{"formula": "Hf2CN", "sg": "R-3m", "case": "-3% biaxial strain in the (0001) plane, other dimensions held", "xc": "PBE", "electronic density of states near the Fermi level (within about 0.2 eV) [states/eV per atom]": 0.212, "avg. Fermi velocity v_F [10⁵ m/s]": 9.342}
{"formula": "ZrTiN2", "sg": "P4/mmm", "case": "biaxial ε_∥ = -1.2%, (001) plane", "xc": "PW91", "electronic density of states near the Fermi level (within about 0.2 eV) [states/eV per atom]": 0.418, "avg. Fermi velocity v_F [10⁵ m/s]": 7.149}
{"formula": "WHfS3Se", "sg": "P3m1", "xc": "PBE+D3(BJ)", "electronic density of states near the Fermi level (within about 0.2 eV) [states/eV per atom]": 0.148}
{"formula": "Ta2WVP4", "sg": "P3m1", "xc": "PBE", "electronic density of states near the Fermi level (within about 0.2 eV) [states/eV per atom]": 0.320}
{"formula": "ThP2", "sg": "P4/nmm", "case": "fixed ThAs2 cell", "xc": "PBEsol", "electronic density of states near the Fermi level (within about 0.2 eV) [states/eV per atom]": 0.403}
{"formula": "Sc3BTl", "sg": "Pm-3m", "xc": "LDA", "electronic density of states near the Fermi level (within about 0.2 eV) [states/eV per atom]": 0.907}
{"formula": "Co3Ag3Sn2", "sg": "R3m", "case": "no spin", "xc": "WC", "electronic density of states near the Fermi level (within about 0.2 eV) [states/eV per atom]": 1.291}
{"formula": "Pt6Ge2Si", "sg": "P-62m", "case": "+2% [1-100] uniaxial strain, lateral dimensions fixed", "xc": "LDA", "electronic density of states near the Fermi level (within about 0.2 eV) [states/eV per atom]": 0.211, "strain energy E_s [meV per atom]": 4.886, "longitudinal stress in uniaxial tension (+) or compression (−) [GPa]": 5.284}
{"formula": "FeCoPtNi", "sg": "Pmmm", "case": "uniaxial strain ε = -1.5% along [010]", "xc": "PBEsol", "electronic density of states near the Fermi level (within about 0.2 eV) [states/eV per atom]": 0.730, "spin polarisation of the electronic states near the Fermi level [%]": -40.79, "maximum spin magnetic moment on a single atom [μB]": 2.825, "strain energy E_s [meV per atom]": 1.566, "longitudinal stress in uniaxial tension (+) or compression (−) [GPa]": -2.611}
{"formula": "C15 CaAl2", "sg": "Fd-3m", "experiment": "melting point 1079 °C (C15)", "xc": "PBEsol", "electronic density of states near the Fermi level (within about 0.2 eV) [states/eV per atom]": 0.455, "melting temperature T_m [K]": 1435}
{"formula": "VAlO3", "sg": "R32", "case": "biaxial ε_∥ = +1.5%, (0001) plane", "xc": "PBEsol", "remark": "doubtful: the average over energy may be far from the value at the Fermi level itself, and can even change the other way", "electronic density of states near the Fermi level (within about 0.2 eV) [states/eV per atom]": 0.488}
{"formula": "Ti4NbN5", "sg": "I4/m", "case": "(001)-plane biaxial strain: +3%, cell clamped out of plane", "xc": "PBE", "electronic density of states near the Fermi level (within about 0.2 eV) [states/eV per atom]": 0.434, "strain energy E_s [meV per atom]": 34.52, "⟨σ_∥⟩ (tension positive) [GPa]": 17.30}
{"formula": "WTiO4", "sg": "I-4m2", "case": "pressurized to 20 GPa", "xc": "optB88-vdW", "electronic density of states near the Fermi level (within about 0.2 eV) [states/eV per atom]": 0.238}
{"formula": "MoIrCoNi", "sg": "Pmmm", "case": "fixed NbIrCoNi cell", "xc": "PBE", "electronic density of states near the Fermi level (within about 0.2 eV) [states/eV per atom]": 1.218, "avg. Fermi velocity v_F [10⁵ m/s]": 2.251, "spin polarisation of the electronic states near the Fermi level [%]": -9.49, "maximum spin magnetic moment on a single atom [μB]": 0.416}
{"formula": "Mn2CuCoGe2", "sg": "P-6m2", "case": "-0.8% uniaxial strain along [1-100]", "xc": "PBE", "electronic density of states near the Fermi level (within about 0.2 eV) [states/eV per atom]": 0.719, "spin polarisation of the electronic states near the Fermi level [%]": -16.14, "maximum spin magnetic moment on a single atom [μB]": 2.868, "strain energy E_s [meV per atom]": 0.510, "longitudinal stress in uniaxial tension (+) or compression (−) [GPa]": -1.359}
{"formula": "Te", "sg": "Pm-3m", "xc": "rSCAN", "electronic density of states near the Fermi level (within about 0.2 eV) [states/eV per atom]": 0.561, "avg. Fermi velocity v_F [10⁵ m/s]": 15.67}
{"formula": "TiPtCuAl3", "sg": "Amm2", "xc": "PBE", "electronic density of states near the Fermi level (within about 0.2 eV) [states/eV per atom]": 0.462}
{"formula": "hexagonal hafnium diboride", "xc": "MS2", "electronic density of states near the Fermi level (within about 0.2 eV) [states/eV per atom]": 0.097}
{"formula": "α-manganese telluride", "sg": "P63/mmc", "case": "biaxial ε_∥ = -3%, (0001) plane", "xc": "PBEsol", "remark": "doubtful", "electronic density of states near the Fermi level (within about 0.2 eV) [states/eV per atom]": 0.170}
{"formula": "TiTaAgCu2", "sg": "I4mm", "xc": "r2SCAN", "electronic density of states near the Fermi level (within about 0.2 eV) [states/eV per atom]": 0.955}
{"formula": "NbWAl6", "sg": "P4/mmm", "xc": "PBEsol", "electronic density of states near the Fermi level (within about 0.2 eV) [states/eV per atom]": 0.450}
{"formula": "Ac3Ge", "sg": "P63/mmc", "xc": "LAK", "remark": "doubtful", "electronic density of states near the Fermi level (within about 0.2 eV) [states/eV per atom]": 0.901}
{"formula": "Y2ScNb", "sg": "Pmm2", "xc": "LAK", "electronic density of states near the Fermi level (within about 0.2 eV) [states/eV per atom]": 0.970, "avg. Fermi velocity v_F [10⁵ m/s]": 2.539}
{"formula": "Na6CS", "sg": "Pmmm", "xc": "LDA", "electronic density of states near the Fermi level (within about 0.2 eV) [states/eV per atom]": 0.306}